First-principles data

Task: estimate the PBEsol+DMFT result for MoAlN2 (P3m1).
Answer: largest long-lived d-shell local moment in the paramagnetic state 0.285 μB, maximum short-time (τ = 0) d-shell moment 1.787 μB and quasiparticle mass enhancement 1.177

Task: estimate the GGA-PBEsol result for Cd4HgSeTe4 (I-4, no. 82) (-2.4% uniaxial strain along [110]) (remark: without LO-TO splitting).
Answer: maximum zone-center phonon frequency (no LO-TO splitting) 177 cm^-1